When monoclinic InAl3Sb2As2 [No. 8] (biaxially strained by +1.6% in the (010) plane) is calculated with PET-MAD-S 1.6+D3(BJ) (machine-learned potential), the energy relative to the unstrained cell is 4.900 meV/atom and the mean in-plane stress, positive in tension is 1.788 GPa. When V2MnOs2 [I4mm] is calculated with PET-OMat-S (machine-learned potential), the highest zone-centre vibration of the computed cell is 290.9 cm⁻¹ and the energy of mixing from V2Mn3 and V2Os3 in the I4/mmm structure is -64.06 meV/atom.